Computed values

YSc6InN8 (C2/m) by DFT (PBEsol) => hole effective mass (harmonic mean over directions) 0.378 m_e
Cs2Te3 (Cmc21), +1.5% shear strain between [100] and [010] by PBE+D3(BJ) => hole effective mass (harmonic mean over directions) 1.042 m_e
B6N5As (R32), at 4.5 GPa by DFT-LDA => hole effective mass (harmonic mean over directions) 0.488 m_e
ZrSiC2 (Cm), at p = 6 GPa by r2SCAN meta-GGA => hole effective mass (harmonic mean over directions) 1.657 m_e
MgZnO2 (Cm), +4.5% [001] uniaxial strain by r2SCAN meta-GGA => hole effective mass (harmonic mean over directions) 0.976 m_e
Sc3GaAl2N6 (Amm2), (100) biaxial strain, ε = -1.2% by r2SCAN meta-GGA => hole effective mass (harmonic mean over directions) 0.414 m_e, strain energy 4.253 meV per atom, average in-plane stress (σxx + σyy)/2 (tensile > 0) -4.785 GPa
Cd3ZnTe2Se2 (Pm) by DFT (PBEsol) => hole effective mass (harmonic mean over directions) 0.155 m_e
LaAl2BiO6 (R32) by r2SCAN meta-GGA => hole effective mass (harmonic mean over directions) 1.716 m_e
SnS2, isolated sheet, in-plane strain: +2%, biaxial by DFT (PBE) => hole effective mass (harmonic mean over directions) 0.513 m_e, strain energy 8.040 meV per atom, average in-plane stress (tensile positive) 1.599 N/m
hexagonal CdTe (P6_3mc) by mBJ => hole effective mass (harmonic mean over directions) 0.358 m_e [experimental value: CdTe (zincblende, F-43m): hole mass 0.66 m_e (77 K)]
antifluorite Na2Se, +2% biaxial (110) strain at constant perpendicular cell length by GLLB-SC (remark: doubtful) => hole effective mass (harmonic mean over directions) 1.268 m_e
LuIn2AlO6 (R3) by r2SCAN meta-GGA (remark: doubtful) => hole effective mass (harmonic mean over directions) 2.774 m_e
Ag2TeO3 (C2/m) by DFT (PBEsol) (remark: doubtful) => hole effective mass (harmonic mean over directions) 1.096 m_e
YIn4N5 (I4/m), +1.5% biaxial strain in the (001) plane by DFT (PBEsol) => hole effective mass (harmonic mean over directions) 0.543 m_e, strain energy 5.253 meV per atom, average in-plane stress (σxx + σyy)/2 (tensile > 0) 4.335 GPa
tetragonal perovskite PbTiO3 by DFT (PBE) (remark: doubtful: it relaxed to a cell whose proportions differ from the given one's by over 8%) => hole effective mass (harmonic mean over directions) 0.586 m_e
Li2TaNbO6 (Pmm2) by LAK (remark: doubtful) => hole effective mass (harmonic mean over directions) 1.583 m_e